We ran rev-vdW-DF2 on iPrOH adsorbed on bare Ir(111) (adsorbed without dissociation, 0.98/nm²) and found that its shortest bond length between an O atom of the adsorbate and an Ir atom of the surface is 2.26 angstrom.